Calculated properties

an estimate of the branch point (r²SCAN) run on tetragonal MgIn₂GeN₄ (I4̄2m, No. 121) finished: charge neutrality level (CNL) measured from the top of the valence band = 1.70 eV